formula & space group & system & method & remark & result \\
\hline
titanium silicon carbide (Ti$_{3}$SiC$_{2}$) & P6$_{3}$/mmc & interstitial H diffusion & DFT-r2SCAN & not checked against measurements & E$_{m}$ in the (001) plane (w/o ZPE) 0.39 eV; energy barrier to diffusion parallel to the (001) plane including zero-point vibrational energy 0.39 eV \\
Ru$_{2}$Al$_{3}$ & I4/mmm & interstitial B diffusion & PBEsol on rescaled r²SCAN geometries & not checked against measurements & E$_{m}$ in the (001) plane (w/o ZPE) 1.81 eV; ZPE-corrected (001) in-plane migration barrier (ZPE from r2SCAN) 1.78 eV \\